Calculated properties

## Mn$_{2}$NiPt$_{6}$ (Fmmm, no. 69)
optB88-vdW results
remark: not the ground state
magnetic moment per atom: 0.93 μB/atom

## Cu$_{2}$MoTi$_{5}$ (I4/mmm, no. 139), neutral vacant Ti site (next to 2 Cu, 4 Mo and 8 Ti), 32-atom cell, from the pure elements
PET-OMat-S (machine-learned potential) results
E$_{f}$: 1.24 eV